DFT results

1. Cs2LiSbBr6 [Fm-3m, cubic]: r²SCAN+rVV10 density 4.37 g/cm³, energy above competing phases 8 meV/atom, cohesive energy 2.96 eV/atom
2. BiInSe3 [R3m]: r²SCAN+rVV10 density 6.85 g/cm³, cohesive energy 3.21 eV/atom
3. BaPdSnS4 [I4/mcm, tetragonal]: r2SCAN density 4.17 g/cm³, energy above competing phases 56 meV/atom, cohesive energy 4.06 eV/atom
4. DyLuCu2O4 [R-3m, rhombohedral]: optB86b-vdW density 7.31 g/cm³, energy above competing phases 24 meV/atom
5. Fe4NiGa [C2/m]: r2SCAN density 8.25 g/cm³, energy above competing phases 52 meV/atom, cohesive energy 4.45 eV/atom, states at Fermi level 0.71 per eV per atom
6. Sn32GeS7F48 [R3, rhombohedral]: r2SCAN density 4.84 g/cm³, energy above competing phases 76 meV/atom, cohesive energy 3.88 eV/atom
7. Hf4ReOs3 [Im-3m, cubic]: r2SCAN density 17.85 g/cm³, energy above competing phases 2 meV/atom, cohesive energy 7.85 eV/atom, states at Fermi level 0.31 per eV per atom
8. Rb2Hf3Te7 [P63/m, hexagonal]: r²SCAN+rVV10 density 5.91 g/cm³, energy above competing phases 20 meV/atom, cohesive energy 4.33 eV/atom
9. La3AlSe6 [Cmc21, orthorhombic]: r2SCAN density 5.14 g/cm³, energy above competing phases 6 meV/atom, cohesive energy 5.08 eV/atom
10. InAl2Sb3 [P3m1, trigonal]: r²SCAN+rVV10 density 4.78 g/cm³, energy above competing phases 14 meV/atom, cohesive energy 3.30 eV/atom
11. YUO4 [Fddd, orthorhombic]: r2SCAN density 8.40 g/cm³, cohesive energy 7.28 eV/atom
12. BaSnN2 [P212121]: r²SCAN+rVV10 density 6.48 g/cm³, energy above competing phases 49 meV/atom, cohesive energy 4.32 eV/atom
13. Nb3B2 [P4/mbm, tetragonal]: MS2 density 7.94 g/cm³, states at Fermi level 0.28 per eV per atom [experiment: density 8 g/cm³ (X-ray)]
14. VW2O6 [P42/mnm, tetragonal]: r2SCAN density 8.81 g/cm³, energy above competing phases 20 meV/atom, cohesive energy 6.49 eV/atom, states at Fermi level 0.08 per eV per atom
15. AgSbTeO6 [P-31c, trigonal]: r2SCAN density 6.06 g/cm³, energy above competing phases -23 meV/atom, cohesive energy 3.82 eV/atom
16. Ta(SeO3)F3 [P3, trigonal]: r²SCAN+rVV10 density 5.39 g/cm³, energy above competing phases -4 meV/atom, cohesive energy 5.18 eV/atom
17. RhCu3H [P4/mmm]: r2SCAN density 9.52 g/cm³, energy above competing phases 24 meV/atom, cohesive energy 3.88 eV/atom, states at Fermi level 0.50 per eV per atom
18. NaBC [P63/mmc, hexagonal]: r2SCAN density 2.68 g/cm³, energy above competing phases 24 meV/atom, cohesive energy 5.08 eV/atom
19. bismuth arsenate (BiAsO4) [P21/m, monoclinic]: r²SCAN+D4 density 6.61 g/cm³ [experiment: BiAsO4 (phase not stated): density 7.14 g/cm³]
20. MgSi4C4O [R3m, rhombohedral]: r²SCAN+rVV10 density 3.26 g/cm³, energy above competing phases 48 meV/atom, cohesive energy 6.29 eV/atom
21. Cu9Al [Amm2]: r2SCAN density 8.47 g/cm³, energy above competing phases 38 meV/atom, cohesive energy 3.91 eV/atom, states at Fermi level 0.28 per eV per atom
22. Sr2MgCl6 [P-3, trigonal]: r²SCAN+rVV10 density 3.25 g/cm³, energy above competing phases 40 meV/atom, cohesive energy 4.17 eV/atom
23. RbScF4 [Cmcm, orthorhombic]: r2SCAN density 3.23 g/cm³, energy above competing phases 8 meV/atom, cohesive energy 5.26 eV/atom
24. ordered Na0.2Li0.8Mg0.8Zn1.2AlTe4 [I-4, tetragonal]: r2SCAN density 4.37 g/cm³, energy above competing phases 21 meV/atom, cohesive energy 2.95 eV/atom